According to HISS, cubic Laves phase NbCr2 (biaxial ε_∥ = +1%, (001) plane) has a lowest optical phonon at the zone centre (negative if imaginary) of 180.6 cm⁻¹.